NaCa2BiO (P4/mmm) by PBEsol (remark: without LO-TO splitting) -> maximum zone-center phonon frequency (no LO-TO splitting) 334 cm^-1